DFT results

We ran HSE06 hybrid DFT on a regular Ge-Ge bond with added H near the interface of nitrided GeO2 on Ge(001) (1.1 Å into the Ge from interface 2) (remark: one site in one model; a metastable level; the passivant doesn't stay bonded at the defect; the defect moves or rebonds away from this site; this method missed its lab check) and found that its transition level above valence band of Ge (+1/0) is 0.60 eV.